Computed values

At the DFT-PBEsol level, cubic LaPd$_{4}$Hg (F$\bar{4}$3m) shows a ΔH$_{f}$ of -0.65 eV/atom. According to DFT-r2SCAN, tetragonal PtCo$_{2}$RuAl$_{4}$ (I4/mmm) has a ΔH$_{f}$ of -0.75 eV/atom. At the vdW-DF3-opt1 level, BeZn3SeTe3 (Cm) (remark: doubtful: it includes the strain energy of another functional's geometry) shows a ΔH$_{f}$ of -0.43 eV/atom. According to DFT-HSE06, a 2D sheet of monoclinic MnPtSe$_{4}$ (C2/m) (1-layer) (remark: not the ground state; doubtful: it includes the strain energy of another functional's geometry) has a ΔH$_{f}$ of -0.48 eV/atom. According to mBEEF, tetragonal ordered CaY$_{2}$Al$_{0.5}$Ga$_{0.5}$O (I4/mmm) has a ΔH$_{f}$ of -1.46 eV/atom. At the DFT-r2SCAN level, monoclinic Bi$_{2}$Se$_{3}$O$_{10}$ (C2/c) (remark: doubtful: it includes the strain energy of another functional's geometry) shows a ΔH$_{f}$ of -1.04 eV/atom. According to PET-MAD-S 1.6 (machine-learned potential), BaRuP (P4/nmm) has a ΔH$_{f}$ of -0.97 eV/atom. At the optB88-vdW level, monoclinic TaNb$_{2}$WS$_{2}$O$_{6}$ (Cm) (remark: doubtful: it includes the strain energy of another functional's geometry) shows a ΔH$_{f}$ of -2.14 eV/atom.